Simulation summary

Formula  Space group  Functional  Remark  Surface energy σ [J/m2]
(011)-oriented Sn3Be19Ge20P38 surface  P2  r²SCAN  perhaps lowered by a distortion  1.09